DFT results

Q: What does ωB97M-V/SMD//B3LYP-D4 give for the second transition state in the aqueous oxidation of the Si-Si bond of SiF3-SiH2BH3⁻ (a cluster model of boron-doped silicon) by peracetic acid (3 further explicit waters, etchant at 1 mol/L, multistep oxidation; at this point: Si-O forms, Si-Si breaks, O-O breaks and H transfer)?
A: The WBI(Si–Si_leaving) is 0.74, the net atomic charge of the silicon centre from intrinsic atomic orbitals is 1.67 e and the IAO partial charge of the leaving silicon atom is 0.28 e.

Q: What does ωB97M-V/SMD//B3LYP-D4 give for the first transition state in the aqueous cleavage of the Si-Si bond of SiH3-SiH3 (a cluster model of silicon) by HF2⁻ (no further explicit waters, etchant at 1 mol/L, associative path; at this point: Si-F forms)?
A: The WBI(Si–Si_leaving) is 0.96, the net atomic charge of the silicon centre from intrinsic atomic orbitals is 0.64 e, the IAO partial charge of the leaving silicon atom is 0.32 e and the Wiberg index for the partially formed Si-F bond is 0.33.

Task: estimate the ωB97M-V/SMD//B3LYP-D4 result for the second transition state in the aqueous cleavage of the Si-Si bond of SiH2(OH)-SiH3 (a cluster model of silicon) by water (helped by NH3) (3 further explicit waters, etchant at 1 mol/L, associative path; at this point: Si-Si breaks).
Answer: WBI(Si–Si_leaving) 0.40, net atomic charge of the silicon centre from intrinsic atomic orbitals 1.22 e and IAO partial charge of the leaving silicon atom -0.17 e

Q: What does ωB97M-V/SMD//B3LYP-D4 give for the first intermediate in the aqueous cleavage of the Si-Si bond of SiH3-SiH3 (a cluster model of silicon) by water (4 further explicit waters, in pure water, associative path; at this point: adduct)?
A: The WBI(Si–Si_leaving) is 0.97, the net atomic charge of the silicon centre from intrinsic atomic orbitals is 0.54 e, the IAO partial charge of the leaving silicon atom is 0.32 e and the Wiberg bond order of the new Si–O bond is 0.33.

Task: estimate the ωB97M-V/SMD//B3LYP-D4 result for the first intermediate in the aqueous cleavage of the Si-Si bond of SiH-Si at a corner of a ten-atom cage cut from silicon and capped with H, as on a (111) face (a cluster model of silicon) by OH⁻ (3 further explicit waters, etchant at 1 mol/L, associative path; at this point: adduct).
Answer: WBI(Si–Si_leaving) 0.44, net atomic charge of the silicon centre from intrinsic atomic orbitals 0.52 e, IAO partial charge of the leaving silicon atom -0.13 e and Wiberg bond order of the new Si–O bond 0.50

Q: What does ωB97M-V/SMD//B3LYP-D4 give for the second transition state in the aqueous cleavage of the Si-Si bond of Si(SiH3)3-SiH3 (a cluster model of silicon) by water (helped by NH3) (3 further explicit waters, etchant at 1 mol/L, associative path; at this point: Si-Si breaks)?
A: The WBI(Si–Si_leaving) is 0.37, the net atomic charge of the silicon centre from intrinsic atomic orbitals is 0.41 e and the IAO partial charge of the leaving silicon atom is -0.10 e.

Task: estimate the ωB97M-V/SMD//B3LYP-D4 result for the first transition state in the aqueous oxidation of the Si-Si bond of SiH(OH)2-SiH3 (a cluster model of silicon) by H2O2 with HF (3 further explicit waters, etchant at 1 mol/L, its parts already together, multistep oxidation; at this point: Si-O forms and H transfer).
Answer: WBI(Si–Si_leaving) 0.91, net atomic charge of the silicon centre from intrinsic atomic orbitals 1.19 e, IAO partial charge of the leaving silicon atom 0.31 e and Wiberg index for the partially formed Si-O bond 0.36